Computed values

PBE+D3(BJ) run on Sn2PtS4Se2 [P3m1], Sb substituting for Se (next to 3 Pt), 25% Sb finished: a = 3.746 Å, length of lattice vector c = 16.05 Å, mean dopant-site bond length (CN = 3) = 2.616 Å, change in average atomic volume = -0.289 %
PBE+D3(BJ) run on monoclinic ordered InSe₀.₇₅S₀.₂₅ [Cm], nanosheet, number of layers: 2 finished: average electron effective mass = 0.17 mₑ
HSE06@PBE run on wurtzite zinc sulphide(101̄0) [P6₃mc], film 13.3 angstroms in thickness finished: electron affinity χ = 3.53 eV; vs experiment: ZnS (cubic, F-43m): electron affinity = 3.9 eV (298 K)
LDA run on MgZn2S3, (010) film, about 12 Å thick ({110} on the underlying cubic axes) finished: electron affinity χ = 3.60 eV
LDA run on rock-salt zirconium nitride(001), film 9.2 angstroms in thickness finished: density of states within about 0.2 eV of the Fermi energy = 0.422 states/eV per atom
PBE run on rhombohedral boron carbide, neutral B vacancy (V_{B}) (next to 5 B and 1 C), 30-atom supercell (remark: doubtful) finished: M_tot per cell = 0.363 Bohr magnetons, max. atomic spin moment m_s = 0.019 Bohr magnetons
PBEsol run on fluorite hafnia finished: a = 5.020 Å, ρ_calc = 11.05 g/cm^3, average nearest-neighbor distance = 2.174 Å, Hf–neighbour distance averaged over the 8 closest atoms = 2.174 Å; vs experiment: a = 5.12 Å (fluorite), density = 10.3 g/cm³ (fluorite, high-temperature phase)
LDA run on orthorhombic disilicon dinitride oxide (Si₂N₂O) [Cmc2₁], (110)-oriented surface, film 18.8 angstroms in thickness finished: electron affinity χ = 3.26 eV
PBE0@PBE run on PbSbS2Br [C2/m], (100) surface, 6.8 Å film finished: ionisation energy = 6.08 eV
PBEsol run on monoclinic ordered Hf₀.₅Ti₀.₅O₂ [Pc] finished: mean atomic volume = 10.5 Å³/atom
r²SCAN run on trigonal ordered AlP₀.₅Sb₀.₅(112̄0) [P3m1], film 6.1 angstroms in thickness finished: electron affinity χ = 4.50 eV
PBE+D3(BJ) run on monoclinic SnVSe₄ [C2/m], nanosheet, number of layers: 2 (remark: doubtful) finished: spin polarisation in the vicinity of the Fermi level = 46.60 %
AM05 run on orthorhombic ordered PbS₀.₈Se₀.₂(100) [Immm], film 4.3 angstroms in thickness finished: computed energy gap = 1.70 eV
LDA run on Fe3Co [Pmma], (100) surface, 5.9 Å film (remark: doubtful: it includes the strain energy of another functional's geometry) finished: surface formation energy = 3.31 J m⁻²
PBE run on t-tellurium(0001), film 17.9 angstroms in thickness (remark: doubtful) finished: average nearest-neighbor distance = 2.952 Å, shortest interatomic distance d_min = 2.907 Å
PET-OMat-S (machine-learned potential) run on ScAlCl6 [R-3] finished: elastic modulus C44 = 32.50 GPa
r2SCAN+D3(BJ) run on tetragonal GaIn₂(001) [I4/mmm], film 18.9 angstroms in thickness finished: E_vac − E_F = 4.16 eV
PBEsol run on Sn5SiGe6 [P31m], neutral Li interstitial, 36-atom cell finished: computed HOMO-LUMO energy gap ΔE_HL = 0.000 eV
PBEsol run on orthorhombic Ti₃TaSi₄ [Pmmm] finished: a = 3.566 Å, b lattice parameter = 4.302 Å, length of lattice vector c = 7.547 Å
PBE run on wurtzite aluminum arsenide finished: ΔH_f = -0.48 eV atom⁻¹; vs experiment: AlAs (F-43m): formation enthalpy = -27.8 kcal/mol (298 K)
PBEsol run on monoclinic NbTaK₂O₆ [Pm], neutral O vacancy (V_{O}) (site 5 of 5), 30-atom supercell finished: greatest distance moved by any host atom = 0.293 Å
PBE+D3(BJ) run on monoclinic ZrHf₂S₆ [C2/m], nanosheet, 1L nanosheet finished: cleavage energy E_cl = 0.40 J m⁻²
LDA run on copper (Cu) finished: density of states within about 0.2 eV of the Fermi energy = 0.295 states/eV per atom, average Fermi velocity = 11.08 10⁵ m/s
r²SCAN run on AlCuNi, (110) slab, approximately 12 Å thick, with Ga on the outermost Al sites finished: E_vac − E_F = 4.84 eV